## cadmium oxide (CdO) [No. 223], (1 1 1) surface plane, 3.6 Å film
r2SCAN+rVV10 results
remark: doubtful: it includes the strain energy of another functional's geometry
specific surface energy: 0.69 J m⁻²
expt.: CdO (Fm-3m): mean surface energy = 0.5 J/m² (rough surface enthalpy from heat of dissolution of powder, heat of solution calorimetry)

## intermetallic RuPt₃(1 1 0) surface [No. 123], 5.8 Å film
DFT-r2SCAN results
specific surface energy: 2.38 J m⁻²

## intermetallic TiNb₂V(1 1 0) surface [No. 216], 9.0 Å film
DFT-r2SCAN results
specific surface energy: 1.83 J m⁻²

## intermetallic Pd₄Ag(0 0 1) surface [No. 71], 13.8 Å film
PET-OMAD-S (machine-learned potential) results
specific surface energy: 1.90 J m⁻²

## intermetallic Pt₂Au₂Cu₃(0 1 0) surface [No. 2], 10.7 Å film
vdW-DF3-opt1 results
remark: doubtful: it includes the strain energy of another functional's geometry
specific surface energy: 1.62 J m⁻²

## calcium oxide (CaO₂) [No. 33], (0 1 0) surface plane, 3.6 Å film
DFT-HSE06 results
specific surface energy: 0.93 J m⁻²

## intermetallic Y₅RuAg₄(1 1 0) surface [No. 123], 9.9 Å film
MACE-MPA-0 (machine-learned potential) results
specific surface energy: 0.96 J m⁻²

## Mg₂SSe(0 1 0) surface [No. 59], 21.3 Å film
SevenNet-0 (machine-learned potential) results
specific surface energy: 0.27 J m⁻²